Computed values

Nb2Mn3Si (R-3m) by DFT (PBEsol) => ΔH<sub>f</sub> -0.4 eV/atom
K<sub>2</sub>AlO<sub>2</sub>F (P-3m1) by r2SCAN meta-GGA => ΔH<sub>f</sub> -2.6 eV/atom
AgNi (Pm-3m) by r²SCAN+rVV10 => ΔH<sub>f</sub> 0.4 eV/atom
YScPt (P4/nmm) by DFT-LDA => ΔH<sub>f</sub> -0.9 eV/atom